Simulation summary

MgSe7Zn6 [#160] by PET-OMat-S (machine-learned potential) → arithmetic mean of the Voigt and Reuss shear moduli 25.06 GPa, isotropic Young's modulus in the Voigt–Reuss–Hill (VRH) scheme 65.08 GPa, elastic stiffness constant C11 93.47 GPa, elastic stiffness constant C12 36.81 GPa, elastic stiffness constant C13 30.59 GPa, elastic stiffness constant C33 101.3 GPa
WRu2Si [P4/mmm] by DFT-r2SCAN (remark: without LO-TO splitting) → highest phonon wavenumber at q = 0 (without LO–TO splitting) 361 cm^-1